Calculated properties

crystal  symmetry  theory  result
Zr₃O  Cmmm  DFT (r2SCAN)  ρ_calc 6.76 g/cm^3; E_compound − E_competing phases -9 meV atom⁻¹; atomization energy per atom 6.49 eV per atom; N(E_F) 0.44 per eV per atom
(001) Sb₄B₁₉O₂N₁₇Br₅F surface  P1  r²SCAN+rVV10  surface energy γ 0.13 J/m^2
Ti₇B₃  P6₃mc  DFT (r2SCAN)  E_form -0.43 eV per atom
Cs₃Ba₂Mg₃I₁₃  P6₃/m  DFT (r2SCAN)  ρ_calc 3.90 g/cm^3; E_compound − E_competing phases 33 meV atom⁻¹; atomization energy per atom 2.94 eV per atom